Task: estimate the r²SCAN+rVV10 result for antipolar orthorhombic (Pbca) HfO2 with La on 12.5% of the cation sites and compensating vacancies on 3.12% of the O sites (clamped to the polar phase's (001) plane at +2% biaxial strain, in its own lowest orientation, one quasi-random Hf28La4O62 cell).
Answer: La effective coordination number 7.0, average bond distance of La to its bonded neighbors 2.434 Å, Hf effective coordination number 6.5, average bond distance of Hf to its bonded neighbors 2.137 Å, O effective coordination number 3.2 and average bond distance of O to its bonded neighbors 2.148 Å

Q: What does r²SCAN+rVV10 give for non-polar orthorhombic (Pbcn) HfO2 with La on 6.25% of the cation sites and Ta on 6.25% of the cation sites (clamped to the polar phase's (001) plane at -2% biaxial strain, in its own lowest orientation, one quasi-random Hf28La2Ta2O64 cell)?
A: The La effective coordination number is 6.4, the average bond distance of La to its bonded neighbors is 2.379 Å, the Hf effective coordination number is 5.8, the average bond distance of Hf to its bonded neighbors is 2.081 Å, the Ta effective coordination number is 5.6 and the average bond distance of Ta to its bonded neighbors is 1.986 Å.

Q: What does r²SCAN+rVV10 give for antipolar o-HfO2 (Pbca) with 3.12% of cation sites occupied by La and 3.12% by V (relaxed lattice parameters and positions (zero stress), one Hf30LaVO64 SQS, no configurational averaging)?
A: The La effective coordination number is 6.8, the average bond distance of La to its bonded neighbors is 2.367 Å, the Hf effective coordination number is 6.8, the average bond distance of Hf to its bonded neighbors is 2.133 Å, the V effective coordination number is 5.0 and the average bond distance of V to its bonded neighbors is 1.907 Å.